DFT results

Nb3MoO8 [Cmmm], -3% biaxial strain in the (100) plane / r2SCAN meta-GGA / lattice constant a: 6.682 Å / lattice constant b: 7.007 Å / lattice constant c: 5.734 Å / density: 6.218 g/cm³ / mean distance to the nearest neighbour: 1.975 Å / shortest distance from Nb to its first shell of neighbours: 1.937 Å